r2SCAN run on orthorhombic Na2Au3Sn5 (Cmc21) finished: mass per unit volume = 8.65 g/cc, energy relative to the most stable decomposition products = 11 meV atom⁻¹, cohesive energy of the solid = 3.12 eV/atom, electronic density of states at the Fermi level N(EF) = 0.24 per eV per atom
r2SCAN run on KZn4SbO7 (P63mc) finished: mass per unit volume = 5.47 g/cc, energy relative to the most stable decomposition products = -7 meV atom⁻¹, cohesive energy of the solid = 3.94 eV/atom
r²SCAN+U run on orthorhombic CuMgO2 (Cmme) finished: mass per unit volume = 5.27 g/cc, energy relative to the most stable decomposition products = 29 meV atom⁻¹
r²SCAN+rVV10 run on monoclinic BiO2 (C2/c) finished: mass per unit volume = 9.54 g/cc, energy relative to the most stable decomposition products = -13 meV atom⁻¹, cohesive energy of the solid = 3.92 eV/atom
r2SCAN run on orthorhombic ZrPdGe (Pnma) finished: mass per unit volume = 8.73 g/cc, energy relative to the most stable decomposition products = -150 meV atom⁻¹, cohesive energy of the solid = 5.51 eV/atom, electronic density of states at the Fermi level N(EF) = 0.06 per eV per atom
r²SCAN+rVV10 run on rhombohedral KNdTe2 (R-3m) finished: mass per unit volume = 4.94 g/cc, energy relative to the most stable decomposition products = -133 meV atom⁻¹
r2SCAN run on orthorhombic Ca7Ge3P2 (Cmmm) finished: mass per unit volume = 2.59 g/cc, energy relative to the most stable decomposition products = 316 meV atom⁻¹, cohesive energy of the solid = 3.42 eV/atom, electronic density of states at the Fermi level N(EF) = 0.24 per eV per atom
r2SCAN run on skutterudite Rh2Ge3S3 finished: mass per unit volume = 6.00 g/cc, energy relative to the most stable decomposition products = -84 meV atom⁻¹, cohesive energy of the solid = 4.54 eV/atom [experiment: RhGe1.5S1.5 (alloy, skutterudite-type, ordered anions, R-3): density 6.09 g/cm³ (298 K, X-ray density)]
rev-vdW-DF2 run on monoclinic BiSe4S (P2/m) finished: mass per unit volume = 6.26 g/cc, energy relative to the most stable decomposition products = 178 meV atom⁻¹, electronic density of states at the Fermi level N(EF) = 0.44 per eV per atom
r2SCAN run on monoclinic Sc2CuSi2 (C2/m) finished: mass per unit volume = 4.21 g/cc, energy relative to the most stable decomposition products = 21 meV atom⁻¹, cohesive energy of the solid = 5.00 eV/atom, electronic density of states at the Fermi level N(EF) = 0.55 per eV per atom
r2SCAN run on orthorhombic NbVO5 (Pnma) finished: mass per unit volume = 3.22 g/cc, energy relative to the most stable decomposition products = -35 meV atom⁻¹, cohesive energy of the solid = 6.33 eV/atom
r2SCAN run on stillwellite-type PbBPO5 finished: mass per unit volume = 5.73 g/cc, energy relative to the most stable decomposition products = -7 meV atom⁻¹, cohesive energy of the solid = 5.61 eV/atom
r2SCAN run on Ti6Al2O (Fm-3m) finished: mass per unit volume = 4.40 g/cc, energy relative to the most stable decomposition products = 17 meV atom⁻¹, cohesive energy of the solid = 5.13 eV/atom, electronic density of states at the Fermi level N(EF) = 0.12 per eV per atom
r2SCAN run on YScNi (P21/m) finished: mass per unit volume = 5.03 g/cc, energy relative to the most stable decomposition products = 27 meV atom⁻¹, cohesive energy of the solid = 4.55 eV/atom, electronic density of states at the Fermi level N(EF) = 1.04 per eV per atom
r2SCAN run on monoclinic Pt5Se4 (P21/c) finished: mass per unit volume = 12.69 g/cc, energy relative to the most stable decomposition products = -39 meV atom⁻¹, cohesive energy of the solid = 4.65 eV/atom, electronic density of states at the Fermi level N(EF) = 0.31 per eV per atom [experiment: density 13.02 g/cm³ (luberoite, calculated from X-ray cell)]
r2SCAN run on orthorhombic Nd3Rh3Si (Cmcm) finished: mass per unit volume = 8.46 g/cc, energy relative to the most stable decomposition products = 40 meV atom⁻¹, electronic density of states at the Fermi level N(EF) = 0.62 per eV per atom